fifth transition state in the aqueous cleavage of the Si-N bond of SiF3-NHSiH3 (a cluster model of silicon nitride) by acid hydrolysis with H3O⁺, 2 further explicit waters, etchant at 1 mol/L, associative path; at this point: Si-N breaks and 2 H transfers by B3LYP-D4/C-PCM -> Si-N distance (bond to the leaving group) 3.015 Å, magnitude of the imaginary frequency 93 cm-1
protonolysis reaction SiCl3NH2(g) + NH3(g) → SiCl2(NH2)2(g) + HCl(g) by ωB97X-D3(BJ) -> Si-N distance (new bond in the first product) 1.69 Å, Si-N Mayer bond order (new bond in the first product) 1.29, Hirshfeld charge on the Si in the first product 0.42 e, H-Cl distance (new bond in the second product) 1.28 Å, H-Cl Mayer bond order (new bond in the second product) 0.99
second intermediate in the aqueous cleavage of the Si-N bond of Si(CH3)(OH)2-NHSiH3 (a cluster model of SiCN) by F⁻ with NH4⁺, 3 further explicit waters, etchant at 1 mol/L, its parts already together, associative path; at this point: adduct by B3LYP-D4/C-PCM -> Si-N distance (bond to the leaving group) 2.079 Å, Si-F distance (new bond) 1.718 Å, angle between the new bond and the bond to the leaving group 175 degrees
transition state of the first step of aqueous silicon–nitrogen bond cleavage by H2F3⁻ in the silicon nitride model compound Si(NHSiH3)F2–NHSiH3, 3 further explicit waters, etchant at 1 mol/L, associative path; at this point: Si-F forms and H transfer by B3LYP-D4/C-PCM -> Si-N distance (bond to the leaving group) 1.705 Å, magnitude of the imaginary frequency 87 cm-1, Si-F distance (forming bond) 2.783 Å, angle between the forming bond and the bond to the leaving group 79 degrees
TS3 for Si–N cleavage in Si(OH)3-NHSiH3 (Si3N4 cluster model) by HF2⁻ in water, 1 further explicit water, etchant at 1 mol/L, associative path; at this point: Si-N breaks by B3LYP-D4/C-PCM -> Si-N distance (bond to the leaving group) 2.355 Å, magnitude of the imaginary frequency 175 cm-1
fifth intermediate in the aqueous cleavage of the Si-N bond of Si(CH3)(NH2)2-NHSiH3 (a cluster model of SiCN) by HF2⁻ with NH4⁺, 3 further explicit waters, etchant at 1 mol/L, its parts already together, associative path; at this point: adduct by B3LYP-D4/C-PCM -> Si-N distance (bond to the leaving group) 2.085 Å
the second transition state in the aqueous cleavage of the Si-N bond of Si(NHSiH3)(NH2)2-NHSiH3 (a cluster model of silicon nitride) by water (helped by NH3), 3 further explicit waters, etchant at 1 mol/L, associative path; at this point: 2 H transfers by B3LYP-D4/C-PCM -> Si-N distance (bond to the leaving group) 1.782 Å, magnitude of the imaginary frequency 801 cm-1
the second transition state in the aqueous cleavage of the Si-N bond of Si(NHSiH3)2(NH2)-NH2 (a cluster model of silicon nitride) by HF with HCl, 3 further explicit waters, etchant at 1 mol/L, its parts already together, associative path; at this point: Si-N breaks by B3LYP-D4/C-PCM -> Si-N distance (bond to the leaving group) 2.650 Å, magnitude of the imaginary frequency 85 cm-1
reactant complex of the gas-phase ligand exchange Sc(N(CH3)2)3 + Si2H6 → ScH(N(CH3)2)2 + CH3N(CH3)SiH2SiH3, S = 0 by ωB97X-D3(BJ) -> Si-N distance (bond that the reaction forms) 3.22 Å, Si-N Mayer bond order (bond that the reaction forms) 0.00
intermediate in the aqueous cleavage of the Si-N bond of Si(OH)3-NHSi(OH)3 (a cluster model of silicon nitride) by H3PO4 with H3O⁺, 3 further explicit waters, etchant at 1 mol/L, its parts already together, associative path; at this point: adduct by B3LYP-D4/C-PCM -> Si-N distance (bond to the leaving group) 2.021 Å
the third transition state in the aqueous cleavage of the Si-N bond of SiF2-NH in the ring SiF2NH(SiH2NH)3 (a cluster model of silicon nitride) by water (helped by H3PO4), 3 further explicit waters, etchant at 1 mol/L, associative path; at this point: Si-O forms by B3LYP-D4/C-PCM -> Si-N distance (bond to the leaving group) 1.867 Å, magnitude of the imaginary frequency 82 cm-1, Si-O distance (forming bond) 2.851 Å, angle between the forming bond and the bond to the leaving group 168 degrees
the fifth transition state in the aqueous cleavage of the Si-N bond of Si(NH2)2F-N(SiH3)2 (a cluster model of silicon nitride) by H2PO4⁻, 3 further explicit waters, etchant at 1 mol/L, associative path; at this point: Si-N breaks by B3LYP-D4/C-PCM -> Si-N distance (bond to the leaving group) 3.046 Å, magnitude of the imaginary frequency 47 cm-1
intermediate in the aqueous cleavage of the Si-N bond of Si(OPO(OH)2)(OH)2-NHSiH3 (a cluster model of nitride in phosphoric acid) by H2F3⁻, 3 further explicit waters, etchant at 1 mol/L, associative path; at this point: adduct by B3LYP-D4/C-PCM -> Si-N distance (bond to the leaving group) 1.979 Å, Si-F distance (new bond) 1.689 Å, angle between the new bond and the bond to the leaving group 175 degrees
product complex of the gas-phase ligand exchange Hf(N(CH3)2)4 + SiH(CH3)3 → HfH(N(CH3)2)3 + Si(CH3)3(N(CH3)2), S = 0 by ωB97X-D3(BJ) -> Si-N distance (bond that the reaction forms) 1.80 Å, Si-N Mayer bond order (bond that the reaction forms) 0.83
SiCN model cluster SiF3-N(CH3)SiH3 at the third transition state of its silicon–nitrogen bond cleavage by HF in aqueous medium, 3 further explicit waters, etchant at 1 mol/L, associative path; at this point: Si-O forms by B3LYP-D4/C-PCM -> Si-N distance (bond to the leaving group) 1.933 Å, magnitude of the imaginary frequency 80 cm-1, Si-O distance (forming bond) 3.012 Å, angle between the forming bond and the bond to the leaving group 87 degrees
second TS of Si-N bond scission by the OH⁻ ion in aqueous solution (SiF3-NHSiH3 cluster model of silicon nitride), no further explicit waters, etchant at 1 mol/L, associative path; at this point: Si-N breaks and H transfer by B3LYP-D4/C-PCM -> Si-N distance (bond to the leaving group) 2.009 Å, magnitude of the imaginary frequency 1515 cm-1